At the vdW-DF-cx level, a two-dimensional crystal of TlAlBr₄ (C2/m) (layer number N = 1) shows a harmonic mean of the directional hole effective masses of 0.641 m_e.
According to PBE, W2MoSi4Ge2 (C2) has an a-axis lattice constant of 4.684 Å, a b lattice parameter of 8.151 Å, a cell length c of 6.700 Å, a density ρ of 9.364 g/cm3, a ⟨d_NN⟩ of 2.587 Å and a lattice angle β of the conventional cell of 90.20 degrees.
According to SevenNet-l3i5 (machine-learned potential), P substituting for Si in 2H-SiC (P63mc) (1 in 18) has a substitution energy E_sub of 0.92 eV.
At the PBEsol level, In₄GaAs₅ (Cm) shows an a-axis lattice constant of 7.358 Å, a b lattice parameter of 4.248 Å and a cell length c of 17.52 Å.
At the PBE level, the (110) surface of zinc-blende InP (F-43m) (4.2 Å film) shows a ⟨d_NN⟩ of 2.510 Å, a distance between the top and bottom atomic planes of the slab of 2.574 Å and a shortest nearest-neighbor distance of 2.510 Å.
According to PBEsol, ScTaO₄ (I4̄m2) has a volume of 13.1 Å^3/atom.
According to PBE, the (110) facet of HfZrCN (P4/mmm) (slab thickness = 6.9 Å) has an electron work function of 2.90 eV.
At the HSE06 level, Cl substituting for S in antifluorite Li2S (Fm-3m) (12.5% Cl) (remark: doubtful) shows a cell spin magnetic moment of 0.000 Bohr magnetons and a highest spin magnetic moment among all atomic sites of 0.000 Bohr magnetons.